DFT results

At the r²SCAN level, 1T-PdSe2 in P-3m1 (+1% uniaxial strain parallel to [1-100]) shows a mean transverse strain of -0.418 %.
At the LDA level, Ti2Ta3Nb3 in Immm (remark: doubtful: it includes the strain energy of another functional's geometry) shows an energy of formation of 0.05 eV per atom.